Simulation summary

Al1 Ga1 In2 O6 [No. 8], under uniaxial strain of -3% in the [010] direction, other dimensions fixed; HSE06@PBE; computed band gap 3.10 eV
Al1 Ga1 In2 S6 [No. 8], biaxially strained by +1% in the (010) plane; GLLB-SC; computed band gap 2.16 eV
C2 Si1 Ti1 [No. 186]; PBE; computed band gap 1.20 eV
fluorite-type CoSi2 [No. 225]; rSCAN; density of states within about 0.2 eV of the Fermi energy 0.320 states/eV per atom; mean magnitude of the group velocity on the Fermi surface 7.988 10⁵ m/s
Ba2 O6 Sn1 Ti1 [No. 123], +3% (110) biaxial strain, out-of-plane dimension fixed; PBEsol; average distance from each atom to its closest neighbor 2.206 angstrom; smallest first-neighbour distance of tin 2.086 angstrom; distance from tin to the furthest atom in its first coordination sphere 2.144 angstrom
C2 Mo1 V1 [No. 166]; PET-OMat-S (machine-learned potential) (remark: without LO-TO splitting); maximum zone-center phonon frequency (no LO-TO splitting) 673 cm⁻¹
CdHgS2 [P-4m2], +2% uniaxial strain along [110], other dimensions held; MACE-MPA-0 (machine-learned potential); lowest optical-branch frequency at the BZ center (negative for an imaginary mode) 35.22 cm⁻¹
bcc Fe [Im-3m]; LDA; Debye characteristic temperature from elastic data 555.9 K [experiment: Debye temperature 470 K (α, bulk)]